First-principles data

Compound & Case & Method & Remark & Core-level F 1s binding-energy shift (relative to F bonded to C in gaseous Hhfac, a mean over 6 such atoms) [eV] \\
\hline
(001)-oriented monoclinic HfO$_{2}$ after surface hydroxylation (7.6 × 10¹⁴ OH/cm² in bridging sites) & F atom (in C5HF6O2; bonded to C; one of 6 alike) of reacted hexafluoroacetylacetone (enol) (split into C5HF6O2 (on Hf) and H (on O)), adsorbed at a surface density of 0.95 × 10¹⁴ per cm² & HSE06 ΔSCF on r2SCAN+rVV10 geometries & not checked against measurements; other products may be lower & -1.22 \\